Q: What does r²SCAN give for the Ti atom at the [12̄10]-axis symmetric tilt grain boundary on the (101̄2) plane of hcp Ru (solute replacing Ru at 3.4 Å from the GB plane, coverage of 1 atom per 0.69 nm²) (remark: this method missed its lab check)?
A: The E_seg relative to a substitutional site in bulk Ru (negative if bound) is -0.15 eV.